Simulation summary

| Crystal | Space group | Case | Method | Remark | Result |
|---|---|---|---|---|---|
| rhombohedral TaMo₆ | R3̄m, No. 166 | (0001) plane strained biaxially by -2% | EAM (force field) | without LO-TO splitting | maximum zone-center phonon frequency (no LO-TO splitting) 259 1/cm |
| tetragonal Sn₃Ge₅ | P4̄m2, No. 115 | (110) plane strained biaxially by +1.5% | PET-MAD-S 1.6 (machine-learned potential) | - | cell volume per atom 28 A^3/atom |